Simulation summary

1. Ca₂HgGe in Fm3̄m: DFT (LDA) lowest Γ-point phonon frequency excluding acoustic modes (imaginary reported as negative) 73.10 cm-1